DFT results

C6H24N4O8 in P-1 / r²SCAN+rVV10 / electrons per atom (filled shells, N 2p) 3.6 / band centre from the valence band top (filled shells, N 2p) -4.83 eV
TlRuCl6 (thallium ruthenium chloride) in C2/c / r²SCAN+rVV10 / electrons per atom (filled shells, Tl 6s) 1.8 / band centre from the valence band top (filled shells, Tl 6s) -3.25 eV / electrons per atom (filled shells, Tl 6p) 0.9 / electrons per atom (filled shells, Ru 4d) 6.1 / band centre from the valence band top (filled shells, Ru 4d) -4.05 eV / electrons per atom (filled shells, Cl 3p) 5.3
Al3B4O12Tl in R32 / DFT-r2SCAN / electrons per atom (filled shells, Tl 6s) 0.8 / band centre from the valence band top (filled shells, Tl 6s) -5.59 eV / electrons per atom (filled shells, Tl 6p) 0.7 / band centre from the valence band top (filled shells, Tl 6p) -3.48 eV / electrons per atom (filled shells, Al 3p) 0.7 / band centre from the valence band top (filled shells, Al 3p) -4.53 eV
ordered LaMg1.5Zn0.5 in R-3m / DFT-r2SCAN / electrons per atom (filled shells, La 5d) 2.8 / band centre from the Fermi level (filled shells, La 5d) -1.21 eV / electrons per atom (filled shells, La 4f) 0.1 / band centre from the Fermi level (filled shells, La 4f) -0.70 eV / electrons per atom (filled shells, Zn 3d) 10 / band centre from the Fermi level (filled shells, Zn 3d) -7.00 eV
KH2PO4 in P2/c / DFT-r2SCAN / electrons per atom (filled shells, O 2p) 5.0 / band centre from the valence band top (filled shells, O 2p) -2.85 eV
Ta4Rh3 in P6/mmm / DFT-r2SCAN / electrons per atom (filled shells, Ta 5d) 3.9 / band centre from the Fermi level (filled shells, Ta 5d) -2.34 eV / electrons per atom (filled shells, Rh 4d) 8.2 / band centre from the Fermi level (filled shells, Rh 4d) -3.18 eV
CuTi2O2(PO4)2 in P21/c / r²SCAN+U / electrons per atom (filled shells, Cu 3d) 9.2 / band centre from the valence band top (filled shells, Cu 3d) -3.01 eV / electrons per atom (filled shells, Ti 3d) 1.9 / band centre from the valence band top (filled shells, Ti 3d) -3.31 eV / electrons per atom (filled shells, P 3p) 1.0 / band centre from the valence band top (filled shells, P 3p) -5.46 eV
CsYPuI6 (cesium yttrium plutonium iodide) in P312 / r²SCAN+U / electrons per atom (filled shells, Cs 5p) 6.0 / band centre from the valence band top (filled shells, Cs 5p) -10.26 eV / electrons per atom (filled shells, Y 4d) 1.7 / electrons per atom (filled shells, Pu 6d) 1.5 / electrons per atom (filled shells, Pu 5f) 5.9 / band centre from the valence band top (filled shells, Pu 5f) -0.42 eV